Computed values

DFT (r2SCAN) gives HfNb5O24Sc6 (P-1, No. 2) a bulk modulus of 166 GPa.